{"compound": "tetragonal NbON", "space_group": "I41md", "method": "DFT (r2SCAN)", "ΔHf [eV per atom]": -1.90}
{"compound": "orthorhombic K3PtGe4", "space_group": "Pmmn", "method": "DFT (r2SCAN)", "ΔHf [eV per atom]": -0.32}
{"compound": "hexagonal ScBC", "space_group": "P-6m2", "method": "DFT (PBEsol)", "ΔHf [eV per atom]": -0.72}
{"compound": "hexagonal CsScTe2", "space_group": "P63/mmc", "method": "r²SCAN+rVV10", "ΔHf [eV per atom]": -1.49}
{"compound": "orthorhombic Na2TiOBr4", "space_group": "Imm2", "method": "rev-vdW-DF2", "ΔHf [eV per atom]": -1.68}
{"compound": "cubic Ta2CrRu", "space_group": "Fm-3m", "method": "DFT (r2SCAN)", "ΔHf [eV per atom]": -0.27}
{"compound": "cubic CeNiGe", "space_group": "F-43m", "method": "DFT (r2SCAN)", "ΔHf [eV per atom]": -0.68}
{"compound": "PtCdSn", "space_group": "F-43m", "method": "DFT (r2SCAN)", "ΔHf [eV per atom]": -0.44}